Simulation summary

With GGA-PBE, we obtain for MgLa2Co4Ge4 in Cmcm a largest spin moment on one atom of 0.000 μB.
With GGA-PBEsol, we obtain for NaAuC2N2 in R-3 (+1% biaxial strain in the (0001) plane, other dimensions held) (remark: doubtful) a hole mass (harmonic mean over directions) of 0.360 m_e.
In the lab, unstrained MnS (α, Fm-3m) shows an ordered moment of 5 μB (for Mn, low temperature, neutron diffraction). With SCAN, we obtain for MnS in P6_3/mmc (-2.4% uniaxial strain along [11-20]) a largest spin moment on one atom of 4.198 μB.
Calculations on ordered Ga0.4Al0.6Sb in Imm2 (-2.25% biaxial strain in the (100) plane, other dimensions held) with r²SCAN yield a hole mass (harmonic mean over directions) of 0.182 m_e, an energy relative to the unstrained cell of 13.33 meV/atom and a mean in-plane stress, positive in tension of -3.348 GPa.